| formula | symmetry | case | functional | remark | result |
|---|---|---|---|---|---|
| In2NY6 | Fm-3m, No. 225 | - | DFT-r2SCAN | doubtful | density of states within about 0.4 eV of the Fermi level 0.745 states/eV per atom |
| Hf2Pt2S3Se5 | - | Te_S (site 1 of 3) in a sheet, substitution level 1/9 | DFT (LDA) | - | electron affinity 5.21 eV |
| Cu3O5Sr2 | Cmmm, No. 65 | In_Cu (site 1 of 2), substitution level 1/12 | DFT-HSE06 | - | substitution energy -1.33 eV |
| MoPd9Ag2 | P4/mmm | Au substituting for Pd (site 1 of 4), 1 in 18 | WC | - | density of states within about 0.4 eV of the Fermi level 0.981 states/eV per atom |
| AtCoO6Pb | P312, No. 149 | neutral H_i, 27-atom host supercell | M06-SX | - | calculated widest gap near the Fermi level 1.435 eV; calculated gap between filled and empty levels 1.435 eV; net spin moment of the cell 1 μB |
| palladium tetrafluoride | Fdd2, No. 43 | (100)-oriented surface, 11.5 Å thick film | DFT (LDA) | - | work function 8.90 eV |
| In5Al | Fmmm | neutral Al-on-In antisite (10-fold site), 24-atom cell | DFT-PBEsol | - | density of states within about 0.4 eV of the Fermi level 0.452 states/eV per atom |
| AuHfN | - | slab cut parallel to the (010) plane, ≈10-Å-thick layer with the outermost Au substituted by Ag, indices in the ordered crystal's lattice basis | HISS | doubtful | density of states within about 0.2 eV of the Fermi level 0.223 states/eV per atom |
| Li2NiO2 | - | (0001) film, about 10 Å thick, with Ag for the outermost Li | DFT (LDA) | - | density of states within about 0.2 eV of the Fermi level 0.607 states/eV per atom; spin polarisation near the Fermi level 50.66 %; largest spin moment on one atom 1.051 μB |
| Cu3Hf | Pmmn, No. 59 | - | HISS | - | density of states within about 0.4 eV of the Fermi level 0.361 states/eV per atom |
| Ga2Hf5O2Zr | Amm2, No. 38 | - | SevenNet-l3i5 (machine-learned potential) | - | energy of mixing from Zr3GaO and Hf3GaO in the Cmcm structure 3.870 meV/atom |
| SrMg5Y4 | P4/mmm | Hf substituting for Y (next to 8 Mg and 6 Y), 1 in 16 | PET-MAD-S 1.6 (machine-learned potential) | - | substitution energy 0.97 eV |
| B2VW | Amm2, No. 38 | - | vdW-DF-cx | - | density of states within about 0.4 eV of the Fermi level 0.430 states/eV per atom |
| FeTeO3F | P21/c | (001) surface, 12.3 Å film | HSE12s | not the ground state | electron affinity 3.80 eV |
| AgAlMg6 | I4/mmm, No. 139 | (100)-oriented surface, 8.9 Å thick film | SG4 | - | work function 3.73 eV |
| NTiZr2 | Immm, No. 71 | neutral Ti_i, 36-atom host supercell | DFT-r2SCAN | - | density of states within about 0.4 eV of the Fermi level 0.723 states/eV per atom |
| S5SeSn2Zr | Cm, No. 8 | free-standing 2D crystal, 1 ML | DFT-r2SCAN | - | ionization potential 6.44 eV |
| IrRhCoCu | P3m1 | - | PET-OMat-S (machine-learned potential) | - | formation energy 0.05 eV/atom |
| PtSe2TaTe2 | Pm, No. 6 | free-standing 2D crystal, 1 ML | optB88-vdW | doubtful: the average over energy may be far from the value at the Fermi level itself, and can even change the other way | density of states within about 0.2 eV of the Fermi level 0.590 states/eV per atom |
| BiCaIO2 | I4mm, No. 107 | In_Ca, substitution level 1/5 | DFT-r2SCAN | - | net spin moment of the cell 1 μB; largest spin moment on one atom 0.200 μB |
| Cl6Cs2HgPd | I4/mmm, No. 139 | (100)-oriented surface, 7.4 Å thick film | DFT-HSE06 | - | mean distance to the nearest neighbour 2.531 Å; distance between the film's outermost nuclei 5.856 Å; shortest distance between two atoms 2.278 Å |
| FeNi | - | slab cut parallel to the (110) plane, around 9 Å thick, {100} surface in the parent cubic setting, substitutional Co on the outermost Fe sites | DFT-PBEsol | - | density of states within about 0.2 eV of the Fermi level 1.014 states/eV per atom; spin polarisation near the Fermi level -74.00 %; largest spin moment on one atom 2.618 μB |
| CrCu2S4 | I-42m, No. 121 | free-standing 2D crystal, 2L | HSE06+BSE | - | binding energy of the lowest direct exciton 0.623 eV; energy of the lowest bright exciton 1.379 eV |
| Pt2Se4Te2V | C2/m, No. 12 | neutral Vac_Te, 27-atom host supercell | HSE06+D3(BJ) | - | density of states within about 0.4 eV of the Fermi level 0.230 states/eV per atom; spin polarisation near the Fermi level 11.82 %; net spin moment of the cell 5.915 μB; largest spin moment on one atom 1.901 μB |